Within PBEsol (partly with r²SCAN force constants) + T-matrix and Boltzmann transport, the Nb<sub>Si</sub> defect in 4H-SiC (space group P6<sub>3</sub>mc, #186) (4H polytype, quasi-cubic (k) Si site, charge +1, no free-carrier scattering, averaged over directions) (remark: the same calculation in r2SCAN missed its lab check on dopants that give free carriers; the defect's scattering is probably a little low; from a small supercell, whose images affect the defect strongly) is found to have a lattice thermal conductivity κ<sub>L</sub> (300 K, 1e17 defects/cm³) of 421 W/mK, a lattice thermal conductivity at 300 K for a defect concentration of 1 × 10¹⁸ cm⁻³ of 392 W/mK, a phonon contribution to the thermal conductivity at 300 K with 1 × 10¹⁹ defects per cm³ of 298 W/mK and a lattice thermal conductivity (LTC) with 1 × 10^20 defects/cm^3 at T = 300 K of 159 W/mK.